DFT results

At the r2SCAN+rVV10 level, V_O near the interface of amorphous HfO2 deposited on monolayer WSe2 (3-coordinate site (bonded to Hf) in a-HfO2, 2.0 Å away from interface 1, electron chemical potential at the single-layer WSe2 VBM, O2 molecules as reservoir) (remark: one site in one model; the defect moves or rebonds away from this site; includes a wider rearrangement of the stack; a lower structure may be missing; not checked against measurements) shows a formation energy, charge state +2 of 3.83 eV.
According to HSE06, C interstitial defect in the vicinity of the nitrided SiO2/4H-SiC{0001} polar-face interface (1.8 Å into the amorphous SiO2 from interface 1, the Si face, (0001), of 4H-SiC against nitrided SiO2, bonded to 1 C + 1 H at charge +2, bonded to 1 C + 2 Si at charge -2, Fermi level at the VBM of 4H-SiC, against graphite) (remark: one site in one model; the defect moves or rebonds away from this site; not checked against measurements) has a formation energy, charge state +1 of -0.22 eV and a formation energy, charge state 0 of 0.29 eV.
At the r2SCAN+rVV10//rev-vdW-DF2 level, Ru(cyclo[CCHCHCHCHCH]) adsorbed on Ru/Si-terminated CsCl-type RuSi(110) precovered with 14.4 Si per nm² (0.97 nm² cell) (remark: the same calculation in rev-vdW-DF2 missed its lab check on clean surfaces; the surface itself rearranges) shows a formation energy, ΔE_form, using solid Ru, CH4 gas and H2 gas as references of 6.61 eV.
According to rev-vdW-DF2, Rh(CF3C(O)CC(CF3)O)(CO)2 on Rh(100) (remark: this method missed its lab check) has a reaction energy of formation from solid rhodium and the gases CH4, H2O, HF and H2 of 10.66 eV.